Q: What does r²SCAN+rVV10 shifted to the HSE06 gap give for Ba6TeSe5 in C2/m?
A: The refractive index extrapolated to infinite wavelength is 2.22, the ε_∞ is 4.91, the refractive index at 589 nm is 2.36, the long-wavelength refractive-index anisotropy is 0.001, the optical anisotropy Δn (589 nm) is 0.001 and the V_d is 9.4.

Q: What does DFT (r2SCAN) give for NbBi4O8Br in Pbcn?
A: The computed direct band gap is 2.22 eV and the computed SOC-corrected band gap is 1.98 eV.

Q: What does r²SCAN shifted to the HSE06 gap give for calcite-type LuBO3?
A: The direct absorption onset at α = 1 μm⁻¹ is 7.41 eV, the computed optical absorption onset relative to E_g is 0.41 eV, the direct absorption onset at α = 10 μm⁻¹ is 8.19 eV, the direct contribution to the absorption coefficient at 589 nm is 0.00 per μm and the maximum theoretical PV efficiency for a 0.5-micrometer-thick absorber (direct absorption only) is 0.0 %.

Q: What does r²SCAN+rVV10 give for Bi4Pd3La3 in I-43d?
A: The electronic density of states at the Fermi level N(E_F) is 0.70 per eV per atom.

Q: What does DFT (r2SCAN) give for ZnAg2Ca3 in P4/mmm?
A: The unscreened Drude ħω_p is 5.94 eV, the smallest principal value of unscreened ħω_p is 5.85 eV, the ħω of the lowest plasmon is 10.48 eV, the negative of the ratio of the real to the imaginary part of the permittivity at 633 nm is 1.3, the solar-weighted absorptance of an optically thick sample is 28 % and the visible transmittance T_vis at a film thickness of 10 nm is 55 %.

Q: What does DFT (r2SCAN) give for RhCu3Rb2F12 in R-3m?
A: The NN Cu–F separation is 1.89 angstrom, the NN Rh–F separation is 1.94 angstrom and the NN Rb–F separation is 3.02 angstrom.

Q: What does DFT (r2SCAN) give for Ti4Cu3O12 in Im-3?
A: The NN Cu–O separation is 1.87 angstrom and the NN Ti–O separation is 1.97 angstrom.

Q: What does r²SCAN+rVV10 give for Ag2BaSiTe2Se2 in C2?
A: The computed min. direct gap (incl. SOC) is 0.41 eV.

Task: estimate the DFT (r2SCAN) result for Bi4Pd2Ir in C2/m.
Answer: Ir 5d PDOS at E_F (states/eV/Ir atom) 0.58, Pd 4d PDOS at E_F (states/eV/Pd atom) 0.23, Bi 6s PDOS at E_F (states/eV/Bi atom) 0.043 and Bi 6p PDOS at E_F (states/eV/Bi atom) 0.40

Q: What does DFT (r2SCAN) give for OsSrK2O6 in I4/m?
A: The hole effective mass m_h* in the (001) plane is 5.5 mₑ and the m_h* along c is 2.7 mₑ.

Task: estimate the DFT (r2SCAN) result for FeLaSi2 in P-1.
Answer: formation enthalpy -0.6 eV atom⁻¹

Q: What does r²SCAN+rVV10 give for GaGeBr in Cmcm?
A: The electron effective mass along a is 0.063 mₑ, the electron effective mass along [001] is 0.17 mₑ and the m_e*[010] is 0.36 mₑ.